[DD-r2SCANH with spin-orbit coupling] Ca4Nb2O9 (space group P-3c1, trigonal): Eg^dir − Eg (DD-r2SCANH) = 0.03 eV